DFT results

Q: What does PET-OMat-S (machine-learned potential) give for a neutral S vacancy (site 5 of 6) in Ta3WS6Te2 (P1) (24-atom cell, from the pure elements) (remark: doubtful: it includes the strain energy of another functional's geometry)?
A: The E_form is 3.32 eV.

Q: What does r²SCAN give for the Mn_Sc defect in Sc₆MoO₁₂ (R3̄) (on 1 of 18 sublattice sites)?
A: The computed largest energy gap near the Fermi level is 1.460 eV and the computed electronic gap between occupied and empty levels is 1.460 eV.

Q: What does r2SCAN-L give for Ta₅S₈ (C2/m) (remark: doubtful: it includes the strain energy of another functional's geometry)?
A: The ΔEf is -1.16 eV per atom.

Task: estimate the HISS+SOC result for the (11-20) surface of TlCdAsBr6 (P312) (13.9 Å film) (remark: doubtful: it includes the strain energy of another functional's geometry).
Answer: surface formation energy -0.02 J/m²